Calculated properties

| formula | space group | case | theory | remark | result |
|---|---|---|---|---|---|
| MgMnIn4Se3S5 | Cm | - | DFT (r2SCAN) | doubtful: it includes the strain energy of another functional's geometry | mixing energy relative to MgMnIn4S8 and MgMnIn4Se8 in the R3m structure 11.73 meV per atom |
| MgMoRh2 | P4/mmm | cadmium incorporated on the magnesium sublattice, 1-in-8 replacement | DFT (r2SCAN) | - | energy of substitution 0.57 eV |
| CrClBr2 | C2/m | - | r2SCAN+rVV10 | - | net magnetic moment μ 0.75 Bohr magnetons per atom |
| Ti3Ni2 | P4/mmm | - | hybrid DFT (HSE06) | - | DOS near EF (about ±0.2 eV) 0.828 states/eV per atom |
| Nb2Te | P4/nmm | two-dimensional crystal, 1 layer thick | r2SCAN+D3(BJ) | - | ΔEf -0.26 eV/atom |
| BaIn2Te4 | P4/nbm | (101) surface, 5.4 Å film | hybrid DFT (HSE06) | - | valence band maximum below the vacuum level 5.65 eV |
| SrRhO6At | P312 | - | DFT (PBEsol) | - | elastic modulus C33 95.86 GPa; elastic modulus C44 41.22 GPa; Poisson's ratio (Voigt–Reuss–Hill average) 0.301; longitudinal wave velocity of the polycrystalline aggregate 4.927 km s⁻¹; transverse elastic wave velocity in the polycrystal 2.629 km s⁻¹; θD from the mean sound velocity 356.8 K |
| Ba5Zn6 | P-6m2 | - | PET-OMat-S (machine-learned potential) | - | ΔEf -0.16 eV/atom |
| Zn5TeS2Se2 | P1 | - | DFT (PBEsol) | - | ρ_calc 5.103 g/cm^3; avg. NN distance rNN 2.378 Å; lattice parameter along the a axis 5.608 Å; b lattice parameter 6.861 Å; c-axis length 6.867 Å; average distance between S and its 4 nearest neighbours 2.337 Å |
| ScAlO3 perovskite | Pnma | Cd substituting for Sc, 1 in 8 | DFT (r2SCAN) | - | lattice parameter along the a axis 5.239 Å; b lattice parameter 7.230 Å; c-axis length 4.958 Å; mean dopant–neighbour distance over the 8 closest atoms 2.378 Å; ΔV/V (per-atom volumes) 1.152 % |
| TiGeO4 | - | slab model of the (100) surface, film thickness ~9 Å, plane indexed on the ordered lattice | HSE12s+SOC | - | valence band maximum below the vacuum level 8.35 eV |
| Bi2Ge3O9 | P63/m | Sr substituting for Bi, 1 in 4 | DFT (r2SCAN) | - | lattice parameter along the a axis 6.921 Å; c-axis length 10.16 Å; mean dopant–neighbour distance over the 3 closest atoms 2.511 Å; ΔV/V (per-atom volumes) 0.403 % |
| CaCu4In | F-43m | neutral nitrogen at an interstitial site, pure-element reservoirs, 24-atom supercell | DFT (r2SCAN) | - | formation enthalpy 0.94 eV |
| MgLa2SnO6 | R-3 | (11-20) surface, film thickness 8.5 Å | DFT (PBEsol) | - | valence band maximum below the vacuum level 6.00 eV |
| Ga4Al3AsSb6 | P1 | neutral As-on-Al antisite (site 1 of 3), 42-atom cell | hybrid DFT (HSE06) | doubtful | net spin magnetic moment per cell 0.500 Bohr magnetons; largest local magnetic moment (spin contribution) 0.047 Bohr magnetons |
| RbK2Bi | Fm-3m | barium incorporated on the rubidium sublattice, 1-in-8 replacement | DFT (r2SCAN) | doubtful: the moment doesn't fit the electron count, so bands are partly filled on this k-mesh | net spin magnetic moment per cell 0.750 Bohr magnetons; largest local magnetic moment (spin contribution) 0.039 Bohr magnetons |